Simulation summary

RbBeBr₃ (R3m) by r2SCAN -> magnetic moment per atom 0.0 μB per atom
La2NBr2F (Ibam) by r2SCAN -> formation energy -2.8 eV/atom
Zr₃Pd (P4/mmm) by PBE, from the Fermi surface -> average plasma frequency 4.00 eV
NaSbN₂ (R3̄m), element: Sb by PBEsol, harmonic -> lowest non-acoustic phonon frequency at Γ using the PBEsol functional (negative values denote imaginary modes) 135 1/cm, highest Γ-point phonon frequency without LO-TO splitting (PBEsol) 564 1/cm, lowest cell-doubling zone-boundary phonon frequency from PBEsol (imaginary frequencies given as negative) 53 1/cm, most negative imaginary-mode wavenumber calculated with the PBEsol functional (0 if none) 0 1/cm, highest phonon frequency calculated with PBEsol 633 1/cm, average phonon wavenumber in GGA-PBEsol 341 1/cm
Sm3Ga5TiO14 (P3) by r2SCAN -> rigidity modulus 49 GPa, elastic modulus (E) 132 GPa
LiCu₂ (P3̄m1) by optB86b-vdW -> formation energy 0.0 eV/atom
Ra₂YSbO₆ (Fm3̄m) by r2SCAN -> theoretical density 8.14 g/cm3, decomposition energy ΔEd (compound minus competing phases) -121 meV atom⁻¹, cohesive energy 5.55 eV/atom
CsScO₂ (I4̄2d) by PBEsol -> ε∞ 3.57, min. optical phonon freq. (Γ point) 54 1/cm, ω_max(Γ) with LO–TO splitting 745 1/cm, average polar-mode frequency ⟨ω⟩ 75 1/cm
TlScS₂ (P6₃/mmc) by r2SCAN (remark: without LO-TO splitting) -> highest-frequency Γ mode without LO–TO splitting 367 1/cm
SrCeV2O8 (I-4m2) by r2SCAN -> formation energy -3.1 eV/atom
TaI₃F₆ (P1) by r2SCAN+rVV10 -> formation energy -2.3 eV/atom
KCaI₃ (potassium calcium iodide) (Cmcm) by r2SCAN+rVV10 -> theoretical density 3.88 g/cm3, decomposition energy ΔEd (compound minus competing phases) -10 meV atom⁻¹, cohesive energy 3.30 eV/atom; vs measured: density = 3.81 g/cm³